Computed values

compound, symmetry, theory, result
FeU2Se5, C2/c, r2SCAN, Bader volume averaged over Fe sites 11.8 Å^3; Bader volume averaged over U sites 20.2 Å^3; Bader volume averaged over Se sites 27.2 Å^3
triclinic FeMo2Se4, #2, r2SCAN, Bader volume averaged over Fe sites 10.2 Å^3; Bader volume averaged over Mo sites 13.6 Å^3; Bader volume averaged over Se sites 27.1 Å^3
CaSeO4, I41/a, r2SCAN, Bader volume averaged over Ca sites 11.8 Å^3; Bader volume averaged over Se sites 7.3 Å^3; Bader volume averaged over O sites 13.8 Å^3
triclinic C16H12N2O3, #2, r2SCAN+rVV10, Bader volume averaged over C sites 9.6 Å^3; Bader volume averaged over H sites 6.1 Å^3; Bader volume averaged over O sites 16.4 Å^3; Bader volume averaged over N sites 14.5 Å^3
tetragonal Sr2Mn2CuAs2O2, #119, r2SCAN, Bader volume averaged over Sr sites 16.8 Å^3; Bader volume averaged over Mn sites 11.9 Å^3; Bader volume averaged over Cu sites 14.6 Å^3; Bader volume averaged over As sites 27.3 Å^3; Bader volume averaged over O sites 13.3 Å^3
monoclinic Tl2AgCeCl6, #14, r2SCAN+U, Bader volume averaged over Tl sites 32.3 Å^3; Bader volume averaged over Ag sites 19.6 Å^3; Bader volume averaged over Ce sites 19.9 Å^3; Bader volume averaged over Cl sites 32.2 Å^3
Cr2Am(P2O7)2, P-1, r2SCAN+U, Bader volume averaged over Cr sites 7.6 Å^3; Bader volume averaged over Am sites 22.6 Å^3; Bader volume averaged over P sites 2.8 Å^3; Bader volume averaged over O sites 14.7 Å^3
wollastonite-2M (calcium metasilicate), -, r2SCAN, Bader volume averaged over Ca sites 12.1 Å^3; Bader volume averaged over Si sites 2.8 Å^3; Bader volume averaged over O sites 17.1 Å^3
monoclinic Sn2SiS4, #11, r2SCAN+rVV10, Bader volume averaged over Sn sites 24.4 Å^3; Bader volume averaged over Si sites 5.4 Å^3; Bader volume averaged over S sites 28.6 Å^3
Pt4InB, C2/c, r2SCAN, Bader volume averaged over Pt sites 17.8 Å^3; Bader volume averaged over In sites 14.3 Å^3; Bader volume averaged over B sites 5.3 Å^3
monoclinic MnNbO4, #6, r2SCAN+U, Bader volume averaged over Mn sites 8.5 Å^3; Bader volume averaged over Nb sites 9.1 Å^3; Bader volume averaged over O sites 13.2 Å^3
monoclinic EuY3S6, #11, r2SCAN, Bader volume averaged over Eu sites 18.3 Å^3; Bader volume averaged over Y sites 14.5 Å^3; Bader volume averaged over S sites 29.3 Å^3
orthorhombic Gd4C2Br3, #62, r2SCAN, Bader volume averaged over Gd sites 17.6 Å^3; Bader volume averaged over C sites 20.1 Å^3; Bader volume averaged over Br sites 33.0 Å^3
hexagonal Ba3IrN3, #176, r2SCAN, Bader volume averaged over Ba sites 28.3 Å^3; Bader volume averaged over Ir sites 22.0 Å^3; Bader volume averaged over N sites 16.4 Å^3
orthorhombic Sr2MnHfSe5, #36, r2SCAN+rVV10, Bader volume averaged over Sr sites 19.2 Å^3; Bader volume averaged over Mn sites 14.1 Å^3; Bader volume averaged over Hf sites 13.6 Å^3; Bader volume averaged over Se sites 33.2 Å^3
LaZnAsO, R-3m, r2SCAN, Bader volume averaged over La sites 20.2 Å^3; Bader volume averaged over Zn sites 14.7 Å^3; Bader volume averaged over As sites 27.7 Å^3; Bader volume averaged over O sites 15.4 Å^3
rhombohedral CuMn3O8, #166, r2SCAN+U, Bader volume averaged over Cu sites 7.5 Å^3; Bader volume averaged over Mn sites 6.7 Å^3; Bader volume averaged over O sites 13.0 Å^3
tetragonal Fr5AgO2Te, #123, r2SCAN+rVV10, Bader volume averaged over Fr sites 43.0 Å^3; Bader volume averaged over Ag sites 33.0 Å^3; Bader volume averaged over O sites 16.7 Å^3; Bader volume averaged over Te sites 61.5 Å^3
orthorhombic Mg2Zn3, #64, r2SCAN, Bader volume averaged over Mg sites 7.3 Å^3; Bader volume averaged over Zn sites 24.3 Å^3
Ni15SnGe4, P4/mmm, r2SCAN, Bader volume averaged over Ni sites 10.8 Å^3; Bader volume averaged over Sn sites 14.3 Å^3; Bader volume averaged over Ge sites 12.4 Å^3
monoclinic C12H8O2, #14, r2SCAN+rVV10, Bader volume averaged over C sites 9.9 Å^3; Bader volume averaged over H sites 5.7 Å^3; Bader volume averaged over O sites 17.9 Å^3
monoclinic LiPuAs2, #6, r2SCAN, Bader volume averaged over Li sites 3.5 Å^3; Bader volume averaged over Pu sites 21.5 Å^3; Bader volume averaged over As sites 28.3 Å^3
HoNiGa4, Cmcm, r2SCAN, Bader volume averaged over Ho sites 16.2 Å^3; Bader volume averaged over Ni sites 14.4 Å^3; Bader volume averaged over Ga sites 17.2 Å^3
NiPt2Te6, C2/m, r2SCAN+rVV10, Bader volume averaged over Ni sites 12.5 Å^3; Bader volume averaged over Pt sites 20.3 Å^3; Bader volume averaged over Te sites 30.1 Å^3
Ag6BiBr12, R-3, r2SCAN+rVV10, Bader volume averaged over Ag sites 21.3 Å^3; Bader volume averaged over Bi sites 21.1 Å^3; Bader volume averaged over Br sites 35.7 Å^3
orthorhombic Sr2AgAu, #26, r2SCAN, Bader volume averaged over Sr sites 22.3 Å^3; Bader volume averaged over Ag sites 36.9 Å^3; Bader volume averaged over Au sites 39.9 Å^3
monoclinic CuMg2WO6, #14, r2SCAN+U, Bader volume averaged over Cu sites 10.1 Å^3; Bader volume averaged over Mg sites 4.8 Å^3; Bader volume averaged over W sites 8.4 Å^3; Bader volume averaged over O sites 12.9 Å^3
rhombohedral La6RuRh2Pd, #146, r2SCAN, Bader volume averaged over La sites 28.6 Å^3; Bader volume averaged over Ru sites 31.2 Å^3; Bader volume averaged over Rh sites 31.5 Å^3; Bader volume averaged over Pd sites 31.9 Å^3
rhombohedral Sr4PdO6, #167, r2SCAN, Bader volume averaged over Sr sites 16.5 Å^3; Bader volume averaged over Pd sites 10.9 Å^3; Bader volume averaged over O sites 14.3 Å^3
triclinic Pt5Cu6, #1, r2SCAN, Bader volume averaged over Pt sites 16.7 Å^3; Bader volume averaged over Cu sites 10.6 Å^3
Ca6IrZn2, P21/c, r2SCAN, Bader volume averaged over Ca sites 20.3 Å^3; Bader volume averaged over Ir sites 48.0 Å^3; Bader volume averaged over Zn sites 56.4 Å^3
rhombohedral Cu3VTe3S, #160, r2SCAN, Bader volume averaged over Cu sites 15.5 Å^3; Bader volume averaged over V sites 11.0 Å^3; Bader volume averaged over Te sites 36.3 Å^3; Bader volume averaged over S sites 26.7 Å^3